Calculated properties

Crystal  Space group  Case  Theory  Remark  Result
NbMoCr2C2 (niobium molybdenum chromium carbide)  P4mm, no. 99  -  LDA  -  density of states within about 0.4 eV of the Fermi level 0.662 states/eV per atom
corundum-type Ti2O3  R-3c  Au substituting for Ti, 6.25% Au  HSE06  -  density of states within about 0.4 eV of the Fermi level 0.165 states/eV per atom
YAg7Al5 intermetallic  C2, no. 5  Ga_Al (next to 6 Ag and 4 Al), 1-in-10 replacement  AM05  -  density of states within about 0.4 eV of the Fermi level 0.291 states/eV per atom
Ti5VN3 (titanium vanadium nitride)  Cmmm, no. 65  C_N (site 4 of 4), 1-in-12 replacement  r²SCAN+D3(BJ)  -  density of states within about 0.4 eV of the Fermi level 0.501 states/eV per atom
MgLa2Ir3Ge4 (magnesium lanthanum iridium germanide)  C222, no. 21  Pb_Ge (site 1 of 3), 1-in-12 replacement  PBEsol  -  density of states within about 0.4 eV of the Fermi level 0.581 states/eV per atom
TaVFe4 intermetallic  F-43m, no. 216  Mn_Fe, 1-in-16 replacement  r²SCAN  doubtful: the cell isn't fully relaxed  density of states within about 0.4 eV of the Fermi level 0.799 states/eV per atom; spin polarisation near the Fermi level 43.89 %; net spin moment of the cell 37.31 μB; largest spin moment on one atom 2.402 μB
W2Ir9Pd intermetallic  P4/mmm, no. 123  Ni_Pd, 1-in-4 replacement  BEEF-vdW  -  density of states within about 0.4 eV of the Fermi level 0.741 states/eV per atom
Rh3NiB2  C2/m  -  r²SCAN  -  density of states within about 0.4 eV of the Fermi level 0.574 states/eV per atom
Hf3Zn3N  Fd-3m  Se substituting for N, 1 in 4  HSEsol  -  density of states within about 0.4 eV of the Fermi level 0.449 states/eV per atom
MgTi2Rh3  P4/mmm  neutral Ti-on-Rh antisite (next to 4 Mg, 6 Rh and 4 Ti), 24-atom cell  v2-sregTM  -  density of states within about 0.4 eV of the Fermi level 0.804 states/eV per atom
VRuMo2O10 (vanadium ruthenium molybdenum oxide)  P4, no. 75  neutral Vac_O (next to 1 V), 28-atom host supercell  PBEsol  -  density of states within about 0.4 eV of the Fermi level 0.311 states/eV per atom; largest spin moment on one atom 1.021 μB
Y2NiAl8 intermetallic  P4/mmm, no. 123  neutral Al_i, 33-atom host supercell  BEEF-vdW  -  density of states within about 0.4 eV of the Fermi level 0.382 states/eV per atom